Calculated properties

formula  space group  system  functional  remark  result
pyrochlore lanthanum hafnate  Fd-3m  -  DFT-PBEsol  doubtful  average electron effective mass 1.91 m_e
Y3CdAlS7  P63  biaxially strained by +1.5% in the (0001) plane, cell otherwise fixed  DFT-PBE  doubtful: it includes the strain energy of another functional's geometry  elastic strain energy -7.912 meV atom⁻¹